{"compound": "AgYSrSe₃", "space_group": "P2₁/m, no. 11", "method": "r2SCAN+rVV10", "gap slope with pressure [meV/GPa]": -39.4, "theoretical gap slope with log volume [eV]": 1.92, "theoretical least direct gap slope with log volume [eV]": 1.51, "hydrostatic bulk modulus [GPa]": 48.7}
{"compound": "elpasolite FeNaRb₂F₆", "method": "r2SCAN+U", "gap slope with pressure [meV/GPa]": -5.0, "theoretical gap slope with log volume [eV]": 0.24, "theoretical least direct gap slope with log volume [eV]": 0.24, "log moment slope with log volume": 0.00, "hydrostatic bulk modulus [GPa]": 47.8}